Simulation summary

thermal ALD of Mo on Mo(110) from MoO2Cl2, then B2H6, doses: 10 Pa for 2 s then 100 Pa for 10 s, with 5 s purges by a mean-field microkinetic model on r2SCAN+rVV10//rev-vdW-DF2 (worse than guessing on published processes) (remark: this model missed its lab check; saturation is unsure, as dense layers rebuild the surface; no growth of Mo, with solid B favoured; that may be false, as this functional puts deposition too far uphill) => net Mo growth per cycle at 200 °C 0.00 atoms/nm², net Mo growth per cycle at 300 °C 0.00 atoms/nm², net Mo growth per cycle at 400 °C 0.00 atoms/nm²